Simulation summary

compound, symmetry, system, method, remark, result
"Ni adatom on monolayer 1H-MoS₂ (free-standing, one S vacancy in the upper face) under 4% biaxial tension", -, landing site when arriving from above, r²SCAN+rVV10, this method missed its lab check, out-of-plane position relative to the sheet center plane 1.56 angstrom
monoclinic (P21/c) Hf0.5Zr0.5O2 with Zn on 3.12% of the cation sites and compensating vacancies on 1.56% of the O sites, -, "clamped to the polar phase's (111) plane at -2% biaxial strain, in its own lowest orientation, one quasi-random Zr16Hf15ZnO63 cell", r²SCAN, not checked against measurements; the monoclinic phase is strongly distorted, smallest of the three pseudocubic lattice parameters 5.056 angstrom; middle pseudocubic lattice parameter 5.166 angstrom; longest pseudocubic lattice constant 5.362 angstrom
Si(001)-2×1 with H background coverage around the reaction site and one C atom just beneath that site, -, "reaction SiH2Cl2(g) → SiH2Cl* + Cl* (dissociative adsorption) at the two atoms of one dimer (bare Si and bare Si), surface cell area 2.36 nm²", transition-state theory on HSE06-D3(BJ)//r²SCAN+rVV10, r2SCAN+rVV10 missed its lab check on barriers, log10 of the gas-surface reaction rate in s⁻¹ per free site at a reactant gas pressure of 1 Torr and 600 °C 4.3; log10 of the gas-surface reaction rate in s⁻¹ per free site at a reactant gas pressure of 1 Torr and 800 °C 3.8; log10 of the gas-surface reaction rate in s⁻¹ per free site at a reactant gas pressure of 1 Torr and 1000 °C 3.5
diamond-cubic Ge, Fd-3m, "interstitial Zn, net spin 0 μB at charge +2 and 1 μB at charge +1", HISS, such values missed their lab check, "photon energy of vertical emission on electron capture at charge +2, if radiative 0.80 eV; vertical defect-to-conduction-band transition energy, initial charge +1 0.83 eV; Eem^vert (h⁺ capture, initial q = +1) 0.23 eV; vertical excitation energy from the VBM to the defect level, initial charge state +2 0.26 eV"
amorphous SiO₂ with 4.1 OH/nm², -, "H2 adsorbed on a full inhibitor layer of methanesulfonic acid (bound by MeSO3H + OH* → CH3SO3* + H2O; 3.4 per nm²), 1.45 nm² surface unit cell", transition-state theory on rev-vdW-DF2//r²SCAN+rVV10, r2SCAN+rVV10 missed its lab check on layers' densities and losses; one patch of a glass that a learned potential made; the slab has a lower form, "Arrhenius parameter Ea of molecular desorption at 250 °C 0.02 eV; 150 °C rate constant for desorption as the intact molecule, as log10(k/s⁻¹) 12.6; 250 °C rate constant for desorption as the intact molecule, as log10(k/s⁻¹) 12.6; 350 °C rate constant for desorption as the intact molecule, as log10(k/s⁻¹) 12.7; 450 °C rate constant for desorption as the intact molecule, as log10(k/s⁻¹) 12.7"
gas-phase protolysis Ru(CH3)Cp(CO)2 + HI → RuCpI(CO)2 + CH4, -, -, ωB97X-D3(BJ), -, new Ru–I bond length in the first product 2.65 angstrom; MBO(Ru–I) for the new bond in the first product 0.92; Hirshfeld charge of Ru in the first product 0.29 e; length of the newly formed H–C bond in the second product 1.10 angstrom; H–C Mayer bond order in the second product (new bond) 1.00
gas-phase dissociation EtCHO⁺ → CH2CHO + CH3⁺, -, parent molecule: propanal, ωB97M-V//ωB97X-D3(BJ), not checked against measurements, dissociation energy at 0 K 3.44 eV
Sn substituting for Si in free-standing monolayer MoSi₂N₄, -, -, HSE06, "such sites, shapes and spins missed their lab check", N_↑ − N_↓ (q = 0) 0.0 Bohr magnetons; d(Sn–N) to the nearest neighbour at q = 0 1.98 angstrom; Bader net charge on tin in charge state 0 2.17 e; N_↑ − N_↓ (q = -1) 1 Bohr magnetons; d(Sn–N) to the nearest neighbour at q = -1 2.17 angstrom; Bader net charge on tin in charge state -1 1.27 e
clean C54-TiSi₂(001), -, "reaction MoO2Cl2 → MoO2Cl* + Cl* at a full inhibitor layer of butanethiol (bound by BuSH → C4H9S* + H*; 5.1 per nm²), less one molecule per cell,, cell footprint 1.57 nm², gas pressure set to 10 Pa", transition-state theory on optB88-vdW//r²SCAN+rVV10, "not checked against measurements; from a constrained structure, not a true saddle; the slab has a lower form; with estimated vibrations", "log10(forward TOF / s⁻¹) at 400 °C, without the back reaction 4.2"
WBr₂* dissociation to WBr* + Br* at the (110) surface of tungsten, -, -, harmonic transition-state theory on RPBE//rev-vdW-DF2, -, log10 k_fwd (s⁻¹) at 200 °C 7.0; log10 k_fwd (s⁻¹) at 300 °C 8.0; log10 k_fwd (s⁻¹) at 400 °C 8.7; log10 of the backward rate constant in site⁻¹ s⁻¹ at 300 °C and unit coverages 6.4
gas-phase reaction SnH3I → SnH2I + H, -, -, r²SCAN-D4//PBE0-D3(BJ), -, bond dissociation enthalpy at 298 K 291.6 kJ/mol
lanthanum- and fluorine-doped TiO₂ anatase (1 La in place of titanium and 1 F in place of oxygen in 8 formula units), -, "lowest-energy config. found, stress σ = 0, s.g. P1, ideal anatase axes a ≤ b", PBEsol, the same calculation in PBEsol on the r2SCAN+rVV10 structure missed its lab check; functionals give different space groups, aa component of the electronic dielectric tensor 5.70; ion-clamped dielectric constant along b 6.25; high-frequency dielectric constant along c 5.75
In₂O₃ in the amorphous phase, -, "O atom (bonded to 3 In at 2.02 to 2.06 Å), no defects, quench #2", r²SCAN with semicore states, such values missed their lab check; a learned potential made the glass, C_Q(¹⁷O) 5.47 MHz
"GaN (wurtzite), Zn content 8.33% and Ti content 8.33% of cation sites", -, "(0001)-oriented film at -2% biaxial strain, single Ga₄₀Zn₄Ti₄N₄₈ special quasirandom structure", PBEsol, not checked against measurements, c-axis longitudinal speed of sound under open-circuit conditions 7.94 km s⁻¹
zb-AlN:Er with Er on 41.7% of cation sites, -, "zero stress, one Al₂₈Er₂₀N₄₈ special quasirandom structure (SQS)", HSE06 on r²SCAN+rVV10 geometries, not checked against measurements, "energy difference from the wurtzite phase, E − E_wurtzite 104.3 meV per formula unit"
gas-phase dissociative ionization e⁻ + Hf(NMe2)2(OH)2 → Hf(NMe2)2(OH)⁺ + OH + 2 e⁻, -, -, PBE0-D3(BJ)//ωB97X-D3(BJ), not checked against measurements, thermochemical onset at 0 K 11.10 eV
interstitial H near the interface of SiO₂ on Si₀.₇₅Ge₀.₂₅(110) strained to Si, -, "on the a-SiO₂ side, 5.2 Å from interface 2, bonds: 1 O at charge +1, 1 Si at charge -1", HSE06, one site in one model; one charge is only metastable; its depth differs with its charge; this method missed its lab check; includes rebonding, "offset ΔQ of the potential energy minima in the configuration coordinate diagram, +1/-1 5.6 amu^½ Å"
"loss of one H atom from adsorbed SiHCl to the surface, forming SiCl* and H*, on Si-terminated TaSi₂(101̄2)", -, -, RPBE//rev-vdW-DF2, not checked against measurements, "reaction energy relative to isolated adsorbed species, without coadsorbate interactions -0.27 eV"
Pt(111) without adsorbates, -, "one impact of a neutral 4 eV Xe atom, 45° off-normal incidence, aimed along a line 0.92 Å from one top-layer Pt atom and 1.05 Å from another, substrate temperature 0 K, depths relative to the highest substrate atom, negative above it", r²SCAN molecular dynamics, "one trajectory, not a mean", instantaneous slab kinetic energy (t = 1.3 fs) 0.00 eV; instantaneous slab kinetic energy (t = 27.2 fs) 0.00 eV; instantaneous slab kinetic energy (t = 53.7 fs) 0.00 eV; instantaneous slab kinetic energy (t = 80.2 fs) 0.00 eV; instantaneous slab kinetic energy (t = 107.2 fs) 0.01 eV; instantaneous slab kinetic energy (t = 136.1 fs) 0.10 eV
interstitial H near the a-SiO₂/a-InGaZnO₄ interface (model 2), -, "on the a-SiO₂ side, 0.4 Å from interface 2, bonds: 1 O at charge +1, 1 Zn at charge -1", HSE06, "one site in one model; the H stays a proton, with its electrons on the stack's own atoms; its depth differs with its charge; this method missed its lab check", "Hubbard U of the defect level, U_eff, with q = 0 as the middle charge state -2.56 eV"
"H₂O on p(2×1)-O/Mo(110), 0.5 ML O in threefold hollows", -, "adsorbed without dissociation, 0.89/nm²", r²SCAN+rVV10, -, "surface distortion energy 0.12 eV; adsorbate preparation energy 0.02 eV; interaction energy between the deformed adsorbate and the deformed surface -0.92 eV; ΔEc,nl on adsorption (nonlocal dispersion term) -0.15 eV; change in vibrational zero-point energy (ZPE) due to adsorption 0.09 eV; harmonic wavenumber of the highest-frequency adsorbate mode 3790 cm-1"
tetragonal yttrium dicarbide, -, -, RPBE + Boltzmann transport, the same calculation in r2SCAN missed its lab check, "ρa(673 K), phonon-limited 54.0 uOhm cm; ρph along the c axis at 673 K 29.1 uOhm cm; ρph,avg at 673 K (average over directions) 42.0 uOhm cm"
a-In–Ga–Zn–O with cation ratio In:Ga:Zn = 1:3:2, -, "Zn atom (bonded to 4 O; 2.75 Å from the defect) at interstitial H (charge +1; as a hydroxyl; nearest metals Ga at 2.3 Å, Zn at 2.4 Å, Zn at 2.7 Å, Zn at 2.7 Å and Ga at 3.2 Å)", r²SCAN, "not checked against measurements; a learned potential made the glass; without the cell's charged background, about 0.2 eV higher per unit of positive charge; with the core hole its sign may differ", "Zn 1s XPS binding energy shift (initial-state approximation) referenced to the mean of all Zn sites in the defect-free film 0.79 eV; ΔEB(Zn 1s, initial state) with respect to the same site in the defect-free cell 0.06 eV"
"loss of one H atom from adsorbed CH₃CH₂CH₂ to the surface, forming CH₃CH₂CH* and H*, on Al-terminated Al₃Ta(110)", -, -, RPBE//rev-vdW-DF2, not checked against measurements, "reaction energy relative to isolated adsorbed species, without coadsorbate interactions 0.69 eV"